First-principles data

Crystal, Space group, Method, Formation energy per atom [eV/atom]
monoclinic NaSbH2Cl8, C2/m, r2SCAN+rVV10, -1.0
Pd14GaAl, P4/mmm, r2SCAN meta-GGA, -0.3